| Compound | System | Functional | Remark | Result |
|---|---|---|---|---|
| hydroxylated monoclinic ZrO2(001) with 7.5 bridging OH/nm² | reaction O-H* + ZrCp(NMe2)3 → O-Zr(C5H5)(NMe2)2* + HNMe2 (first ligand exchange), A = 1.07 nm² per surface cell | ωB97M-V//r2SCAN+rVV10 | not checked against measurements | reactant adsorption energy (negative if bound) -1.53 eV; reaction energy from separated reactants to separated products -1.86 eV; reaction energy from separated reactants to separated products, best site found -2.63 eV; reaction energy from separated reactants to adsorbed products, before desorption -1.65 eV |
| gaseous BiI3⁻ | doublet, anion of: bismuth triiodide | ωB97X-D3(BJ) | - | zero-point energy correction 0.031 eV |
| a free-standing (110) film of 2 cation layers cut from tetragonal (P42/nmc) HfO2 | indexed on a 3.6 × 3.6 × 5.2 Å cell, with 2 H2O taken up on each face per 26 Å² cell | one-shot HSE06 on r2SCAN+rVV10 orbitals and geometries | this method missed its lab check; sensitive to the arrangement of H; the k-mesh can miss a band edge | ionization energy from the bulk VBM averaged over both surfaces 6.50 eV |
| Σ3 (112)[1-10] symmetric tilt grain boundary in diamond-cubic Si | - | GGA-PBEsol | from thin grains and few k-points, so it can be tenths of an eV off; a lower structure may exist; the cell has a built-in field | E_HO − E_VBM(bulk) -0.17 eV; lowest empty level relative to the bottom of the bulk conduction band 0.16 eV |
| formation of the Ru(PF3)2⁺/H⁻ ion pair in electron collisions with free RuH(PF3)2 molecules | - | ωB97M-V//ωB97X-D3(BJ) | not checked against measurements | reaction threshold energy from thermochemistry at 0 K 9.15 eV |
| isolated neutral Ga–Xe atom pair | lowest-energy electronic state found | scalar-relativistic r2SCAN | - | E(next) − E(lowest) for the electron configurations found at R = 1 Å 0.97 eV; E(next) − E(lowest) for the electron configurations found at R = 3 Å 0.81 eV; E(next) − E(lowest) for the electron configurations found at R = 3.25 Å 0.51 eV |
| aqueous half-reaction [MoOCl(OH)2(H2O)2] + H⁺ + e⁻ ⇌ [MoCl(OH)3(H2O)2] | - | ωB97M-V/SMD//B3LYP-D4 with no outer waters | this method missed its lab check; the method's mean absolute error on like measurements is 0.49 V | E°_red (vs. SHE) -0.08 V |
| wurtzite GaN with Li on 4.17% of the cation sites and Ti on 8.33% of the cation sites | stress-free, one quasi-random Ga42Ti4Li2N48 cell | r²SCAN | not checked against measurements | ε_11^S (static, ⊥ c) 10.40; ε_33^S (static) 11.69 |